First-principles data

- bare TiN(100), reaction [C6H5O3P]H* + MoCl5 → [C6H5O3P]MoCl4* + HCl at a full inhibitor layer of phenylphosphonic acid (bound by PhPO3H2 → PC6H6O3* + ½ H2; 4.5 per nm²), less one molecule per cell,, 1.78 nm² cell: optB88-vdW//r²SCAN+rVV10 (remark: not checked against measurements; an unconfirmed saddle) transition-state level, with the zero of energy at the separated reactants 0.23 eV
- bare Cu(111), reaction Ru(EtCp)2 → Ru(EtCp)* + EtCp* (Ru(EtCp)2 = bis(ethylcyclopentadienyl)ruthenium) at a full inhibitor layer of butyltrihydroxysilane (bound by Si(nBu)(OH)3 → SiC4H11O3* + ½ H2; 5.4 per nm²), 1.48 nm² cell: r²SCAN+rVV10 (remark: not checked against measurements; a surface atom is drawn up, over an unknown barrier; from a constrained structure, not a true saddle; the reference layer relaxed to a lower form) transition-state level, with the zero of energy at the separated reactants 4.28 eV, activation barrier from the adsorbed state 4.82 eV
- amorphous SiO2 with 4.1×10¹⁴ OH/cm², reaction O-[C10H23Si]* + HfCl4 → O-HfCl3* + [C10H23Si]Cl at a full inhibitor layer of (dimethylamino)dimethyl(octyl)silane (bound by SiMe2(nOct)(NMe2) + H* → SiC10H23* + C2H7N; 2.8 per nm²), slab cell with a surface area of 1.45 nm²: rev-vdW-DF2//r²SCAN+rVV10 (remark: not checked against measurements; an unconfirmed saddle; one patch of a glass that a learned potential made; the slab has a lower form) transition-state level, with the zero of energy at the separated reactants 1.85 eV, activation barrier from the adsorbed state 2.41 eV
- bare cubic-phase TaN(100) with a distortion, reaction MoCl5 → MoCl4* + Cl* at a full inhibitor layer of pyridine (bound by pyridine → C5H4N* + ½ H2; 5.2 per nm²), less one molecule per cell,, slab cell with a surface area of 1.54 nm²: rev-vdW-DF2//r²SCAN+rVV10 (remark: not checked against measurements; its electronic state is in doubt; the ideal slab's distortion is peculiar to this cell; the top may be a constrained point on the way into the layer) transition-state level, with the zero of energy at the separated reactants -1.71 eV, ΔE‡ shift of the TS level by the inhibitor (inhibited − uninhibited, best site on each) 4.88 eV
- hydroxylated wurtzite ZnO(0001) (5.6 bridging OH/nm²), reaction [C6H5N]H* + Hf(NMe2)4 → [C6H5N]Hf(NMe2)3* + HNMe2 (Hf(NMe2)4 = tetrakis(dimethylamido)hafnium) at a full inhibitor layer of aniline (bound by aniline + OH* → C6H6N* + H2O; 4.9 per nm²), slab cell with a surface area of 1.44 nm²: rev-vdW-DF2//r²SCAN+rVV10 (remark: not checked against measurements; from a constrained structure, not a true saddle; the polar slab has an unscreened field) transition-state level, with the zero of energy at the separated reactants 7.11 eV, activation barrier from the adsorbed state 7.70 eV
- amorphous HfO2 with 6.7 OH per nm², reaction [C4H9S]* + LaCp3 → C5H5* + [C4H9S]La(C5H5)2* (LaCp3 = tris(cyclopentadienyl)lanthanum) at a full inhibitor layer of butanethiol (bound by BuSH + OH* → C4H9S* + H2O; 3.3 per nm²), 1.19 nm² cell: ωB97M-V//r²SCAN+rVV10 (remark: not checked against measurements; an unconfirmed saddle; one patch of a glass that a learned potential made) transition-state level, with the zero of energy at the separated reactants -0.19 eV, activation barrier from the adsorbed state 1.29 eV
- clean (111) surface of platinum, reaction Hf(NMe2)4 → C8H23HfN4* + H* (by C-H scission; Hf(NMe2)4 = tetrakis(dimethylamido)hafnium) at a full inhibitor layer of pyridine (bound by pyridine → C5H4N* + ½ H2; 4.2 per nm²), less one molecule per cell,, slab cell with a surface area of 1.67 nm²: optB88-vdW//r²SCAN+rVV10 (remark: not checked against measurements) transition-state level, with the zero of energy at the separated reactants 0.04 eV, activation barrier from the adsorbed state 1.12 eV, ΔE‡ shift of the TS level by the inhibitor (inhibited − uninhibited, best site on each) 2.96 eV, energy of the adsorbed products relative to the separated reactants -0.71 eV
- bare amorphous Al2O3, reaction Ru(PhEt)(Et-chd) → Ru(PhEt)* + Et-chd (Ru(PhEt)(Et-chd) = (1-ethyl-1,4-cyclohexadiene)(ethylbenzene)ruthenium), 1.11 nm² cell: r²SCAN+rVV10 (remark: this method missed its lab check on barriers; a higher saddle may lie on the way; a lower path may exist; crowded by its periodic images; one patch of a glass that a learned potential made; the saddle may be that of another motion) transition-state level, with the zero of energy at the separated reactants 0.12 eV
- clean (0001) surface of ruthenium, reaction [C2H3O2]* + Ru(acac)2(CO)2 → [C2H3O2]Ru(acac)2(CO)* + CO (Ru(acac)2(CO)2 = bis(acetylacetonato)dicarbonylruthenium) at a full inhibitor layer of acetic acid (bound by AcOH → C2H3O2* + ½ H2; 7.6 per nm²), less one molecule per cell,, slab cell with a surface area of 1.57 nm²: optB88-vdW//r²SCAN+rVV10 (remark: not checked against measurements; an unconfirmed saddle; the top may be a constrained point on the way into the layer) transition-state level, with the zero of energy at the separated reactants 1.82 eV, activation barrier from the adsorbed state 2.91 eV
- hydroxylated rutile SnO2(110) surface, terminal OH density 4.7 nm⁻² and bridging OH density 4.7 nm⁻², reaction O-[C3H9Si]* + MoCl5 → O-MoCl4* + [C3H9Si]Cl at a full inhibitor layer of (dimethylamino)trimethylsilane (bound by SiMe3(NMe2) + H* → SiC3H9* + C2H7N; 2.3 per nm²), less one molecule per cell,, slab cell with a surface area of 1.29 nm²: r²SCAN+rVV10 (remark: not checked against measurements; a higher saddle may lie on the way; an unconfirmed saddle; sensitive to the slab's thickness) transition-state level, with the zero of energy at the separated reactants 2.35 eV, activation barrier from the adsorbed state 3.78 eV
- native cobalt oxide, modelled as wurtzite CoO(0001) with 5.7 bridging OH/nm², reaction O-H* + HfCl4 → O-HfCl3* + HCl at a full inhibitor layer of 3-hexyne (bound by hexyne + H* → C6H11*; 2.8 per nm²), slab cell with a surface area of 1.40 nm²: r²SCAN+rVV10 (remark: not checked against measurements; from a constrained structure, not a true saddle; the true top may be higher) transition-state level, with the zero of energy at the separated reactants 0.28 eV, activation barrier from the adsorbed state 0.65 eV, ΔE‡ shift of the TS level by the inhibitor (inhibited − uninhibited, best site on each) 2.80 eV
- clean (110) surface of tungsten, reaction MoO2Cl2 → MoO2Cl* + Cl* at a full inhibitor layer of butanethiol (bound by BuSH → C4H9S* + ½ H2; 6.1 per nm²), slab cell with a surface area of 1.48 nm²: r²SCAN+rVV10 (remark: not checked against measurements; the inhibitors move aside, over an unknown barrier; the top may be a constrained point on the way into the layer) transition-state level, with the zero of energy at the separated reactants 1.58 eV
- amorphous WO3 with an OH density of 4.1 nm⁻², as a model of native W oxide, reaction C5H13O3Si* + H2 → C5H14O3Si + H* at a full inhibitor layer of trimethoxy(propyl)silane (bound by Si(nPr)(OMe)3 + H* → SiC5H13O2* + CH4O; 2.0 per nm²), slab cell with a surface area of 1.46 nm²: HSE06-D3(BJ)//r²SCAN+rVV10 (remark: r2SCAN+rVV10 missed its lab check on layers' densities and losses; one patch of a glass that a learned potential made; the reference surface relaxed to a lower form) transition-state level, with the zero of energy at the separated reactants 2.00 eV, energy of the adsorbed products relative to the separated reactants 1.27 eV, ΔE, separated reactants → separated products 2.20 eV, energy cost of desorbing the volatile by-product 0.93 eV
- (2×1)-reconstructed Si(100) with each dimer capped by one OH and one H (OH groups all on the same side of the row), reaction Ru(tmm)(CO)3 → Ru(tmm)(CO)2* + CO (Ru(tmm)(CO)3 = tricarbonyl(trimethylenemethane)ruthenium) at a full inhibitor layer of (dimethylamino)trimethylsilane (bound by SiMe3(NMe2) + H* → SiC3H9* + C2H7N; 3.4 per nm²), slab cell with a surface area of 1.18 nm²: r²SCAN+rVV10 (remark: not checked against measurements; a surface atom is drawn up, over an unknown barrier; from a constrained structure, not a true saddle; its electronic state is in doubt; other bonds change too) transition-state level, with the zero of energy at the separated reactants 5.42 eV, activation barrier from the adsorbed state 5.82 eV, ΔE‡ shift of the TS level by the inhibitor (inhibited − uninhibited, best site on each) 4.26 eV
- amorphous MoO3 with 4.1 OH/nm² (native-oxide model for Mo) after O-H* + MoOF4 → O-MoOF3* + HF, reaction MoOF3* + H2 → MoHF3(OH)*, slab cell with a surface area of 1.46 nm²: optB88-vdW//r²SCAN+rVV10 (remark: not checked against measurements; from a constrained structure, not a true saddle; one patch of a glass that a learned potential made; the precursor's own reaction is doubtful) transition-state level, with the zero of energy at the separated reactants 2.10 eV